RPBE on rescaled rev-vdW-DF2 geometries predicts that F in place of one Si atom 2.5 Å below the Si-terminated tetragonal MoSi2(112) surface (remark: the same calculation in rev-vdW-DF2 missed its lab check on pure metals) has a substitution energy (F taken from gaseous HF minus ½ H2, Si returned to solid Si) of 3.59 eV and a segregation energy (from the like site 4.4 Å deep, negative if this site is favored) of -0.17 eV. RPBE on rescaled rev-vdW-DF2 geometries predicts that a substitutional Sc atom in the top layer of Mo(110) (remark: the same calculation in rev-vdW-DF2 missed its lab check on pure metals) has a substitution energy (Sc taken from solid Sc, Mo returned to solid Mo) of -1.02 eV and a segregation energy (from the like site 4.4 Å deep, negative if this site is favored) of -0.93 eV. BEEF-vdW on rescaled rev-vdW-DF2 geometries predicts that the NiSi(111) slab with one Hf atom substituted at the Ni site 0.3 Å below its Ni/Si-terminated surface (unit cell with b < a < c, Hf leaves the site during geometry optimization) (remark: the same calculation in rev-vdW-DF2 missed its lab check on pure metals) has a substitution energy (Hf taken from solid Hf, Ni returned to ferromagnetic solid Ni) of 0.27 eV. BEEF-vdW on rescaled rev-vdW-DF2 geometries gives Cl in place of one Si atom 5.4 Å below the Si-terminated C49-TiSi2(021) surface (axes a < c < b) (remark: the same calculation in rev-vdW-DF2 missed its lab check on pure metals; the real surface would probably be partly covered by its own adatoms) a substitution energy (Cl taken from gaseous HCl minus ½ H2, Si returned to solid Si) of 2.94 eV. r2SCAN+rVV10 on rescaled rev-vdW-DF2 geometries predicts that Ta substituting for one Al atom in the outermost atomic layer of Al-terminated RuAl(100) (remark: the same calculation in rev-vdW-DF2 missed its lab check on pure metals) has a substitution energy (Ta taken from solid Ta, Al returned to solid Al) of 1.05 eV and a segregation energy (from the like site 5.8 Å deep, negative if this site is favored) of 1.62 eV. RPBE on rescaled rev-vdW-DF2 geometries gives substitutional F at a site 2.2 Å below the Rh(111) surface (remark: the same calculation in rev-vdW-DF2 missed its lab check on pure metals) a substitution energy (F taken from gaseous HF minus ½ H2, Rh returned to solid Rh) of 3.82 eV and a segregation energy (from the like site 4.3 Å deep, negative if this site is favored) of -0.21 eV. RPBE on rescaled rev-vdW-DF2 geometries gives one tungsten atom incorporated on the niobium sublattice of NbSi2 at 1.2 Å below the silicon-terminated (10-12) face (remark: the same calculation in rev-vdW-DF2 missed its lab check on pure metals) a substitution energy (W taken from solid W, Nb returned to solid Nb) of 0.73 eV and a segregation energy (from the like site 4.1 Å deep, negative if this site is favored) of 0.00 eV. rev-vdW-DF2 gives a substitutional Br atom in the top layer of Ru(0001) (Br shifts off the site during geometry optimization) (remark: this method missed its lab check on pure metals) a substitution energy (Br taken from gaseous HBr minus ½ H2, Ru returned to solid Ru) of -0.60 eV and a segregation energy (from the like site 4.2 Å deep, negative if this site is favored) of -4.73 eV. r2SCAN predicts that Al_Zr in a-Zr41Si11N48 (sample mean, one value per site) (remark: not checked against measurements; a learned potential made the glass) has a substitution energy (against bulk Al and bulk Zr) of 1.27 eV. rev-vdW-DF2 predicts that Ru-doped stepped Ir(211) (one dopant atom on the Ir site 2.2 Å below the surface) (remark: this method missed its lab check on pure metals) has a substitution energy (Ru taken from solid Ru, Ir returned to solid Ir) of -0.21 eV and a segregation energy (from the like site 4.6 Å deep, negative if this site is favored) of -0.04 eV. rev-vdW-DF2 predicts that substitutional As at a site 4.1 Å below the Cu(111) surface (remark: this method missed its lab check on pure metals) has a substitution energy (As taken from gaseous AsH3 minus 3/2 H2, Cu returned to solid Cu) of -0.53 eV. r2SCAN+rVV10 on rescaled rev-vdW-DF2 geometries predicts that Co/Si-terminated CoSi2(110) with one outermost Co atom replaced by P (remark: the same calculation in rev-vdW-DF2 missed its lab check on pure metals) has a substitution energy (P taken from gaseous PH3 minus 3/2 H2, Co returned to ferromagnetic solid Co) of -0.19 eV and a segregation energy (from the like site 3.8 Å deep, negative if this site is favored) of -1.53 eV.